First-principles data

## reaction CoCp(CO)2* → Co(cyclo[CCHCHCHCH])(CO)2* + H* on Si-terminated CoSi2(111) precovered with 5.4 CH3 per nm², cell cross-section 1.49 nm^2
optB88-vdW//rev-vdW-DF2 results
remark: the same calculation in rev-vdW-DF2 missed its lab check on clean surfaces' barriers; the surface itself rearranges
activation barrier from the adsorbed reactant: 0.93 eV
energy of the transition state relative to the gas-phase reactant: -0.40 eV

## restructured, hydroxylated tetragonal-phase SrTiO3(001) slab, SrO-terminated, with OH bridging pairs of Sr and lattice OH, 1.7 OH per square nanometre swapped for F, removal of one surface atom as SrF2(g), 1.21 nm^2 surface supercell
HSE06//r2SCAN+rVV10 results
remark: not checked against measurements; an upper bound
removal energy (at the easiest site found, with any ligands taken from the surface): 4.04 eV

## NaCl-type MgO with 4 Cd substituted for Mg per 16 formula units, space group P1, single quasi-random configuration, relaxed stress-free cell
r2SCAN+rVV10 results
remark: not checked against measurements
mean bond length of Cd: 2.267 Å
shortest bond of Cd: 2.169 Å
effective coordination number of Cd: 5.9
largest displacement of Cd from its ideal site: 0.02 Å
mean bond length of Mg: 2.133 Å
shortest bond of Mg: 2.032 Å

## Si3H8* dissociation to SiH3SiH2* and SiH3* on the Si-terminated Mo3Si(110) surface at a precoverage of 14.8 F nm⁻², cell cross-section 1.35 nm^2
harmonic transition-state theory on optB88-vdW//rev-vdW-DF2 results
remark: the same calculation in rev-vdW-DF2 missed its lab check on clean surfaces' barriers; the surface itself rearranges; the layer rearranges into a lower form than its reference; it may split as it lands; the layer has a lower arrangement that the search missed; counts from the reactant's rearranged layer; the top may be too high, as its layer is in a higher form than the reactant's; may include a further rebuilding of the surface; the barrier may be too low, as DFT didn't follow the whole path; an earlier saddle may be higher
log10 of the forward rate constant in s⁻¹ (200 °C): -23.9
log10 of the forward rate constant in s⁻¹ (300 °C): -17.9
log10 of the forward rate constant in s⁻¹ (400 °C): -13.7